Relaxed structures from a DFT study of SiH3CH3 adsorbed on Mo/Si-terminated tetragonal MoSi2(110)

They can include metastable forms and reference structures, such as a clean host or a free molecule. Learned potentials proposed many of the starting structures, and made any amorphous part.

A slab (CH6Mo28Si57), relaxed in rev-vdW-DF2 with the first 42 atoms held:
92
Lattice="12.0174 0 0 -6.0044 10.4182 0 0 0 25" pbc="T T F"
Si 10.746 0.245 6
Mo 8.155 0.744 6
Si 5.564 1.243 6
Si 3.021 1.733 6
Mo 0.43 2.232 6
Si 9.857 2.732 6
Si 7.314 3.222 6
Mo 4.723 3.721 6
Si 2.132 4.22 6
Si -0.411 4.71 6
Mo -3.002 5.209 6
Si 6.424 5.708 6
Si 3.881 6.198 6
Mo 1.29 6.697 6
Si -1.301 7.197 6
Si -3.844 7.686 6
Mo 5.583 8.186 6
Si 2.992 8.685 6
Si 0.449 9.175 6
Mo -2.142 9.674 6
Si -4.733 10.173 6
Mo 0 0 8.274
Si 9.426 0.499 8.274
Si 6.884 0.989 8.274
Mo 4.293 1.488 8.274
Si 1.702 1.988 8.274
Si -0.841 2.477 8.274
Mo 8.585 2.977 8.274
Si 5.994 3.476 8.274
Si 3.451 3.966 8.274
Mo 0.86 4.465 8.274
Si -1.731 4.964 8.274
Si 7.744 5.454 8.274
Mo 5.153 5.953 8.274
Si 2.562 6.452 8.274
Si 0.019 6.942 8.274
Mo -2.572 7.441 8.274
Si 6.854 7.941 8.274
Si 4.312 8.431 8.274
Mo 1.721 8.93 8.274
Si -0.871 9.429 8.274
Si -3.413 9.919 8.274
Si 10.783 0.238 10.512
Mo 8.157 0.744 10.534
Si 5.525 1.25 10.51
Mo 0.433 2.237 10.514
Mo 4.718 3.725 10.514
Mo 9.012 5.177 10.544
Mo 1.294 6.729 10.544
Mo 5.588 8.181 10.512
Mo -2.144 9.67 10.516
Si 3.004 1.74 10.565
Si 9.876 2.73 10.574
Si 7.295 3.225 10.579
Si 2.127 4.234 10.572
Si -0.41 4.717 10.583
Si 6.425 5.704 10.58
Si 3.88 6.202 10.58
Si -1.302 7.19 10.583
Si -3.84 7.672 10.573
Si 3.011 8.681 10.572
Si 0.431 9.176 10.581
Si -4.716 10.166 10.562
Si 9.546 0.476 12.647
Si 6.754 1.014 12.64
Mo 4.263 1.494 12.7
Mo 0.865 4.491 12.732
Mo 5.152 5.955 12.732
Mo -2.579 7.414 12.732
Mo -5.977 10.413 12.696
Si 1.666 2.002 12.836
Mo 8.562 2.86 12.796
Si 3.461 3.968 12.82
Si 6.842 7.941 12.822
Mo 1.741 9.047 12.796
Si -3.381 9.905 12.832
Si -0.785 2.482 12.858
Si 5.938 3.485 12.863
Si -1.781 4.941 12.873
Si 7.771 5.411 12.864
Si 2.529 6.497 12.867
Si 0.063 6.964 12.87
Si 4.365 8.42 12.852
Si -0.928 9.427 12.867
H 8.479 2.603 14.595
H 1.73 9.328 14.593
Si 8.138 0.751 14.7
H 6.85 1.002 15.441
H 10.483 0.338 15.537
C 9.493 0.485 15.995
H 9.54 1.368 16.649
H 3.245 10.015 16.596

A slab (CH6Mo28Si57), relaxed in rev-vdW-DF2 with the first 42 atoms held:
92
Lattice="12.0174 0 0 -6.0044 10.4182 0 0 0 25" pbc="T T F"
Si 10.746 0.245 6
Mo 8.155 0.744 6
Si 5.564 1.243 6
Si 3.021 1.733 6
Mo 0.43 2.232 6
Si 9.857 2.732 6
Si 7.314 3.222 6
Mo 4.723 3.721 6
Si 2.132 4.22 6
Si -0.411 4.71 6
Mo -3.002 5.209 6
Si 6.424 5.708 6
Si 3.881 6.198 6
Mo 1.29 6.697 6
Si -1.301 7.197 6
Si -3.844 7.686 6
Mo 5.583 8.186 6
Si 2.992 8.685 6
Si 0.449 9.175 6
Mo -2.142 9.674 6
Si -4.733 10.173 6
Mo 0 0 8.274
Si 9.426 0.499 8.274
Si 6.884 0.989 8.274
Mo 4.293 1.488 8.274
Si 1.702 1.988 8.274
Si -0.841 2.477 8.274
Mo 8.585 2.977 8.274
Si 5.994 3.476 8.274
Si 3.451 3.966 8.274
Mo 0.86 4.465 8.274
Si -1.731 4.964 8.274
Si 7.744 5.454 8.274
Mo 5.153 5.953 8.274
Si 2.562 6.452 8.274
Si 0.019 6.942 8.274
Mo -2.572 7.441 8.274
Si 6.854 7.941 8.274
Si 4.312 8.431 8.274
Mo 1.721 8.93 8.274
Si -0.871 9.429 8.274
Si -3.413 9.919 8.274
Mo 8.158 0.728 10.539
Mo 0.433 2.233 10.498
Mo 9.005 5.212 10.525
Si 3.871 6.208 10.533
Mo 1.275 6.699 10.507
Mo 5.593 8.175 10.519
Mo -2.133 9.67 10.516
Si 10.751 0.26 10.56
Si 5.574 1.243 10.579
Si 3.032 1.726 10.569
Si 9.852 2.737 10.567
Si 7.307 3.221 10.581
Mo 4.724 3.747 10.556
Si 2.13 4.202 10.563
Si -0.425 4.704 10.555
Si 6.422 5.719 10.581
Si -1.299 7.193 10.576
Si -3.841 7.689 10.576
Si 2.987 8.677 10.569
Si 0.445 9.17 10.576
Si -4.716 10.181 10.554
Mo 0.037 0.038 12.698
Mo 4.314 1.469 12.725
Mo 8.574 2.986 12.722
Mo 0.835 4.432 12.698
Si 2.487 6.314 12.704
Mo -2.568 7.441 12.72
Si 4.393 8.571 12.713
Si 1.704 2.003 12.8
Si -0.841 2.465 12.794
Si -1.75 4.973 12.822
Mo 5.067 6.052 12.844
Mo 1.805 8.85 12.805
Si -0.874 9.399 12.828
Si -3.37 9.916 12.825
Si 9.411 0.542 12.859
Si 6.934 0.952 12.867
Si 5.963 3.51 12.882
Si 3.459 3.904 12.881
Si 7.759 5.459 12.861
Si 0.042 6.908 12.87
Si 6.866 7.981 12.853
H 2.437 8.341 14.529
H 5.168 5.968 14.645
Si 3.762 7.179 14.812
H 2.815 6.247 15.52
H 5.08 9.137 15.693
C 4.565 8.27 16.13
H 5.306 7.666 16.677
H 3.798 8.625 16.833

A slab (CH6Mo28Si57), relaxed in rev-vdW-DF2 with the first 42 atoms held:
92
Lattice="12.0174 0 0 -6.0044 10.4182 0 0 0 25" pbc="T T F"
Si 10.746 0.245 6
Mo 8.155 0.744 6
Si 5.564 1.243 6
Si 3.021 1.733 6
Mo 0.43 2.232 6
Si 9.857 2.732 6
Si 7.314 3.222 6
Mo 4.723 3.721 6
Si 2.132 4.22 6
Si -0.411 4.71 6
Mo -3.002 5.209 6
Si 6.424 5.708 6
Si 3.881 6.198 6
Mo 1.29 6.697 6
Si -1.301 7.197 6
Si -3.844 7.686 6
Mo 5.583 8.186 6
Si 2.992 8.685 6
Si 0.449 9.175 6
Mo -2.142 9.674 6
Si -4.733 10.173 6
Mo 0 0 8.274
Si 9.426 0.499 8.274
Si 6.884 0.989 8.274
Mo 4.293 1.488 8.274
Si 1.702 1.988 8.274
Si -0.841 2.477 8.274
Mo 8.585 2.977 8.274
Si 5.994 3.476 8.274
Si 3.451 3.966 8.274
Mo 0.86 4.465 8.274
Si -1.731 4.964 8.274
Si 7.744 5.454 8.274
Mo 5.153 5.953 8.274
Si 2.562 6.452 8.274
Si 0.019 6.942 8.274
Mo -2.572 7.441 8.274
Si 6.854 7.941 8.274
Si 4.312 8.431 8.274
Mo 1.721 8.93 8.274
Si -0.871 9.429 8.274
Si -3.413 9.919 8.274
Mo 8.159 0.757 10.533
Mo 0.435 2.228 10.514
Mo 4.718 3.722 10.518
Mo 9.004 5.197 10.537
Mo 1.288 6.699 10.52
Mo 5.578 8.188 10.506
Mo -2.143 9.676 10.508
Si 10.746 0.246 10.571
Si 5.564 1.245 10.568
Si 3.022 1.731 10.57
Si 9.869 2.733 10.567
Si 7.307 3.231 10.562
Si 2.133 4.22 10.566
Si -0.413 4.707 10.572
Si 6.422 5.71 10.573
Si 3.877 6.203 10.566
Si -1.306 7.188 10.576
Si -3.845 7.688 10.561
Si 2.989 8.687 10.566
Si 0.447 9.175 10.565
Si -4.729 10.167 10.565
Mo 4.301 1.482 12.723
Mo 0.867 4.458 12.711
Mo 5.14 5.967 12.72
Mo -2.586 7.438 12.714
Mo 1.722 8.947 12.72
Mo -5.993 10.409 12.718
Si 9.419 0.476 12.842
Si 6.898 0.974 12.813
Si 1.682 1.983 12.821
Si -0.801 2.471 12.814
Mo 8.584 2.973 12.791
Si 5.949 3.49 12.834
Si 3.477 3.966 12.833
Si 7.753 5.475 12.846
Si 2.529 6.451 12.825
Si 0.052 6.947 12.838
Si 6.825 7.935 12.804
Si 4.337 8.438 12.808
Si -0.908 9.418 12.811
Si -3.38 9.918 12.819
Si -1.7 5.02 13.008
H 8.195 2.507 14.48
H -1.551 4.977 14.729
Si 9.348 3.786 15.029
H -1.666 2.92 15.74
H 7.779 5.551 15.861
C 8.286 4.678 16.299
H 7.511 3.988 16.667
H 8.893 5.011 17.152
